Computed values

O dangling bond (backed by one Si) with added H near the interface of SiO2 on 3C-SiC(001), d_int = 3.6 Å (in a-SiO₂, from interface #1)
functional: HSE06
remark: one site in one model; shallow levels aren't counted; a lower structure may be missing
stable charge across the gap of 3C-SiC: 0.00 e